formula; case; method; result
atomic F adsorbed on Al-terminated Al3Ta(110); -; rev-vdW-DF2; nearest surface Al distance from adsorbate F 1.91 angstrom
ClF3 adsorbed on bare RuAl(110); coverage 1.00 per nm², reacted: split into Cl (on Al and Ru), F (on Al and Ru) and 2 × F (on Al), 3 Cl-F bonds opened; rev-vdW-DF2; minimum F-Al distance between adsorbate F and surface Al 1.76 angstrom
F adatom on the Al-terminated (110) surface of Al3Ti; -; rev-vdW-DF2; nearest surface Al distance from adsorbate F 1.90 angstrom
AlFI3 on Al-terminated γ-TiAl(110); -; rev-vdW-DF2; "nearest surface Al distance from adsorbate F 1.92 angstrom; nearest surface Al distance from adsorbate I 3.05 angstrom; d(Al–F) in the adsorbate 1.76 angstrom; maximum Al-I bond length within the adsorbate 2.58 angstrom"
atomic F adsorbed on bare NiAl(110); coverage 1.08 per nm²; RPBE; minimum F-Al distance between adsorbate F and surface Al 1.71 angstrom
F_ad on the Al/Co-terminated (110) facet of CoAl; -; rev-vdW-DF2; "nearest surface Al distance from adsorbate F 1.79 angstrom; nearest surface Co distance from adsorbate F 2.11 angstrom"